First-principles data

- clean monoclinic HfO$_2$(001) surface, surface Hf atom (bonded to 6 O; 0.8 Å below the adsorbate-free surface's top heavy atom) beside intact adsorbed AlMe2Cl, coverage 0.95 per nm²: r2SCAN+rVV10 (remark: the surface is metastable, as it has a lower form; a bond of the surface opens) shortest Hf-O bond distance 2.03 Å, longest Hf-O bond distance 2.25 Å